Simulation summary

We ran PBEsol on MoRu7 (space group P-6m2) (remark: without LO-TO splitting) and found that its highest Γ-point phonon frequency is 262 cm^-1.

When AgCu2GaS4 (space group Pmn21, No. 31) is calculated with SevenNet-0 (machine-learned potential) (remark: without LO-TO splitting), the highest Γ-point phonon frequency is 310 cm^-1.

We ran PBEsol on Ag5Se4 (space group I4/m, No. 87) (remark: without LO-TO splitting) and found that its highest Γ-point phonon frequency is 236 cm^-1.

We ran PET-OMat-S (machine-learned potential) on Mg4IrCu (space group P4/mmm) (remark: without LO-TO splitting) and found that its highest Γ-point phonon frequency is 342 cm^-1.